Computed values

Compound  System  Method  Remark  VB1–VB2 splitting at K [meV]  Difference in mean electrostatic potential at the atomic sites (upper layer minus lower) [mV]
AbA–BcB stacking of bilayer MoSSe with its S-Mo-Se sheets in S-to-S contact  at +2% biaxial strain, sites lettered from the bottom, anions in capitals  HSE06 on r2SCAN+rVV10 geometries  not checked against measurements  67  -63.8